HSE06 predicts that Cu2BeSnSe4 [I-4] has a volume per atom of 21.7 Å3/atom.

r2SCAN gives Sc4Zr3N8 [R-3m] a volume per atom of 12.3 Å3/atom.

r2SCAN gives Al3CuTi2 [R-3m, rhombohedral] a volume per atom of 15.1 Å3/atom.

r2SCAN predicts that Ni4GeTe7 [P3m1] has a volume per atom of 23.3 Å3/atom.

r2SCAN predicts that Co4Zr4Si7 [I4/mmm, tetragonal] has a volume per atom of 13.9 Å3/atom.

r2SCAN+rVV10 predicts that Ba2PO4I [I4/mcm, tetragonal] has a volume per atom of 19.6 Å3/atom.

r2SCAN+rVV10 gives Hg6SiSe8 [P-42m, tetragonal] a volume per atom of 28.2 Å3/atom.

r2SCAN+rVV10 gives BeLaB5 [P4mm, tetragonal] a volume per atom of 11.0 Å3/atom.

r2SCAN+U gives Ti3MnO8 [P2, monoclinic] a volume per atom of 10.0 Å3/atom.

r2SCAN+rVV10 gives GeOsS [P2_12_12_1, orthorhombic] a volume per atom of 15.9 Å3/atom.

r2SCAN gives Y7Li3Ge2S8 [P-1, triclinic] a volume per atom of 21.9 Å3/atom.

r2SCAN gives RuTiCuO6 [Pc, monoclinic] a volume per atom of 10.1 Å3/atom.